Simulation summary

crystal, symmetry, case, method, remark, result
triclinic silver(II) sulfate, #2, for T = 300 K, DFT (r2SCAN), -, "lattice thermal conductivity κL in the a direction 3.3 W/(m·K); κL,b 4.2 W/(m·K); lattice thermal conductivity κl in the c direction 3.4 W/(m·K)"
orthorhombic Ni2IrZn8, #65, 193Ir nuclear gamma resonance (NGR) spectrum, DFT (r2SCAN), -, Mössbauer quadrupole splitting of iridium 2.79 mm/s; EFG Vzz (Ir) 16.3 ×10²¹ V/m²; Ir-site field-gradient asymmetry parameter 0.85
orthorhombic Sc6FeIr5, #71, -, DFT (r2SCAN), -, atomic volume 16.6 Å^3/atom
tetragonal ScNi2Rh, #123, -, r2SCAN + spin-orbit coupling, -, orbital contribution to the Rh magnetic moment with spins oriented along the c axis 0.021 Bohr magnetons; orbital moment μL of Rh for spins parallel to the a axis 0.024 Bohr magnetons
skippenite (Bi2TeSe2), R-3m, -, r2SCAN + spin-orbit coupling, "The undoped crystal's own electrons and holes change the coefficient by 10 μV/K or more up to 10¹⁹ per cm³ at 300 K, up to 10²⁰ at 600 K and up to 10²⁰ at 900 K, and the second set's often at heavier doping and lower temperature too. Those values, of which some even have their sign reversed, hang on the gap, and on giving electrons and holes the same relaxation time. r2SCAN usually makes a gap too narrow. HSE06 gives these bands a gap of 0.19 eV", Seebeck coefficient S of the undoped material at 900 K -20 μV K⁻¹
monoclinic Sc6PtZn3, #11, -, DFT (r2SCAN), -, EFG Vzz (Pt) 9.19 ×10²¹ V/m²; Pt-site field-gradient asymmetry parameter 0.07
BaAl2Sb2O7, R32, -, DFT (r2SCAN), -, one-dimensional r.m.s. amplitude of vibration of barium atoms at 0 K 0.041 Å; one-dimensional r.m.s. amplitude of vibration of aluminum atoms at 0 K 0.046 Å; one-dimensional r.m.s. amplitude of vibration of antimony atoms at 0 K 0.038 Å; one-dimensional r.m.s. amplitude of vibration of oxygen atoms at 0 K 0.064 Å
tetragonal SrRhCuSb2, #129, -, DFT (r2SCAN), -, stiffness matrix element C44 20.0 GPa
Li4AlOsO6, C2, -, DFT (r2SCAN), -, EFG Vzz (Al) 0.106 ×10²¹ V/m²; Al-site field-gradient asymmetry parameter 0.80; highest nuclear quadrupole resonance frequency of aluminum 0.102 MHz; EFG Vzz (Os) 6.08 ×10²¹ V/m²; Os-site field-gradient asymmetry parameter 0.30
InGa2N3, Cmc21, -, DFT (r2SCAN), signs depend on the cell's orientation, nonlinear optical coefficient d31 -0.44 pm/V
rhombohedral K3NaIrO6, #167, -, DFT (r2SCAN), -, EFG Vzz (Ir) -33.3 ×10²¹ V/m²; Ir-site field-gradient asymmetry parameter 0.07; absolute value of eQV_zz/h at the iridium nucleus 658 MHz; highest nuclear quadrupole resonance frequency of iridium 329 MHz
orthorhombic Y2Rh4IrB4, #69, 193Ir nuclear gamma resonance (NGR) spectrum, DFT (r2SCAN), -, Mössbauer quadrupole splitting of iridium 3.10 mm/s; EFG Vzz (Ir) 19.1 ×10²¹ V/m²; Ir-site field-gradient asymmetry parameter 0.59
tetragonal BaCa2Zn, #99, -, DFT (r2SCAN), -, absolute value of eQV_zz/h at the zinc nucleus 0.710 MHz; highest nuclear quadrupole resonance frequency of zinc 0.213 MHz
rhombohedral BiCuP2Se6, #148, -, r2SCAN + spin-orbit coupling, "The undoped crystal's own electrons and holes change the coefficient by 10 μV/K or more up to 10¹⁸ per cm³ at 900 K, and the second set's often at heavier doping and lower temperature too. Those values hang on the gap, and on giving electrons and holes the same relaxation time. r2SCAN usually makes a gap too narrow", intrinsic Seebeck coefficient at 600 K with DOS scattering -971 μV K⁻¹
rhombohedral Sr2BN2Br, #166, for T = 300 K, DFT (r2SCAN), -, "lattice thermal conductivity κL in the a direction 7.7 W/(m·K); κL,b 7.7 W/(m·K); lattice thermal conductivity κl in the c direction 3.6 W/(m·K)"
rhombohedral Na4Bi3MnS8, #166, -, hybrid DFT (HSE06), -, calculated energy band gap 0.15 eV
trigonal cadmium oxide, #156, free holes, HSE06 + spin-orbit coupling, -, maximum S²σ/τ at 300 K 9.1 ×10¹⁰ W/(m K² s); maximum S²σ/τ at 600 K 28 ×10¹⁰ W/(m K² s); maximum S²σ/τ at 900 K 47 ×10¹⁰ W/(m K² s)
orthorhombic BaAuPuS3, #63, -, r2SCAN shifted to the HSE06 gap, -, "calculated optical absorption onset relative to Eg 0.40 eV; photon energy hν at the 10 per micron onset of direct absorption 2.51 eV; linear absorption coefficient (direct transitions, 589 nm) 0.30 per μm; ideal solar cell efficiency for a 0.5 μm thick absorber with direct absorption only 15.8 %"
tetragonal IrAu3Zn4, #123, 193Ir nuclear gamma resonance (NGR) spectrum, DFT (r2SCAN), -, Mössbauer quadrupole splitting of iridium 0.98 mm/s; EFG Vzz (Ir) 6.37 ×10²¹ V/m²; Ir-site field-gradient asymmetry parameter 0.00
3R-calcium disilicide, -, -, HSE06 + spin-orbit coupling, -, undoped conductivity σ along lattice vector a divided by scattering time τ at 300 K 55 ×10¹⁸ per Ω m s; undoped conductivity σ along lattice vector a divided by scattering time τ at 600 K 58 ×10¹⁸ per Ω m s; undoped conductivity σ along lattice vector a divided by scattering time τ at 900 K 62 ×10¹⁸ per Ω m s; ratio of c-axis electrical conductivity to relaxation time at 300 K without doping 130 ×10¹⁸ per Ω m s; ratio of c-axis electrical conductivity to relaxation time at 600 K without doping 140 ×10¹⁸ per Ω m s; ratio of c-axis electrical conductivity to relaxation time at 900 K without doping 140 ×10¹⁸ per Ω m s
trigonal Sb4SiTe7, #164, free holes, HSE06 + spin-orbit coupling, -, maximum S²σ/τ at 300 K 19 ×10¹⁰ W/(m K² s); maximum S²σ/τ at 600 K 34 ×10¹⁰ W/(m K² s); maximum S²σ/τ at 900 K 42 ×10¹⁰ W/(m K² s)
trigonal BaAgAu2Zn2, #164, -, DFT (r2SCAN), -, EFG Vzz (Au) 18.0 ×10²¹ V/m²; Au-site field-gradient asymmetry parameter 0.00; absolute value of eQV_zz/h at the gold nucleus 238 MHz; highest nuclear quadrupole resonance frequency of gold 119 MHz
tetragonal BaAuIn2Al, #107, -, DFT (r2SCAN), -, EFG Vzz (Au) -9.94 ×10²¹ V/m²; Au-site field-gradient asymmetry parameter 0.00
Ir2InGa2, P4/mbm, 193Ir Mössbauer spectrum, DFT (r2SCAN), -, Mössbauer quadrupole splitting of iridium -2.03 mm/s; EFG Vzz (Ir) -11.8 ×10²¹ V/m²; Ir-site field-gradient asymmetry parameter 0.84
CeAlH6, R-3, -, DFT (r2SCAN), -, μ0M 0.16 T
triclinic C28H26N4O6, #2, -, r2SCAN+rVV10 shifted to the HSE06 gap, -, Abbe number (νd) 13
HfSiTe, P4/nmm, electrons, HSE06 + spin-orbit coupling, -, thermoelectric power (TEP) at 900 K with doping of 1e+21 per cubic centimetre 0 μV K⁻¹
anhydrite II (calcium sulfate), -, for T = 600 K, DFT (r2SCAN), -, phonon frequency at which cumulative κ_lat reaches 50% of the total 90 cm^-1
monoclinic La8Au2In, #12, -, DFT (r2SCAN), -, absolute value of eQV_zz/h at the indium nucleus 15.5 MHz; highest nuclear quadrupole resonance frequency of indium 2.56 MHz
trigonal La2Fe3, #164, -, r2SCAN + spin-orbit coupling, -, magnetocrystalline anisotropy energy per unit volume 1.35 MJ/m³; magnetocrystalline anisotropy energy 0.32 meV per magnetic atom
rhombohedral Li7IrO6, #146, -, DFT (r2SCAN), -, EFG Vzz (Ir) 25.6 ×10²¹ V/m²; Ir-site field-gradient asymmetry parameter 0.20; absolute value of eQV_zz/h at the iridium nucleus 505 MHz; highest nuclear quadrupole resonance frequency of iridium 254 MHz
rhombohedral LaV2Fe9, #166, -, r2SCAN + spin-orbit coupling, -, magnetocrystalline anisotropy energy per unit volume -0.70 MJ/m³; magnetocrystalline anisotropy energy -0.067 meV per magnetic atom